First-principles data

C6H2F4 [#14] (at 6 GPa) was studied in r2SCAN+rVV10, where its computed electronic band gap equals 3.78 eV.
Ag2ZnSnSe3Te [#8] was studied in MACE-MPA-0+D3(BJ) (machine-learned potential), where its frequency of the lowest Γ-point optical mode (negative values denote imaginary frequencies) equals 30.20 1/cm.
Mg4CdHgS6 [P1] was studied in DFT (PBEsol), where its effective mass of electrons equals 0.23 mₑ.
chalcopyrite-type CuPN2 was studied in QSGW, where its computed electronic band gap equals 3.90 eV.